DFT results

Formula & Functional & Remark & Activation energy E$_{a}$ (reference: reactants adsorbed separately) [eV] \\
\hline
reaction CH$_{2}$C(C)C(CH$_{3}$)CO* + O* → CHC(C)C(CH$_{3}$)CO* + OH* on the Ru(10$\bar{1}$5) surface & optB88-vdW//rev-vdW-DF2 & the same calculation in rev-vdW-DF2 missed its lab check; the barrier may be far too high, as the path may not begin at the reactant's lowest pose & 2.39 \\
reaction MoO$_{2}$F$_{2}$* + Al* → MoO$_{2}$F* + AlF* on the Mo(110) surface & optB88-vdW//rev-vdW-DF2 & the same calculation in rev-vdW-DF2 missed its lab check & 0.12 \\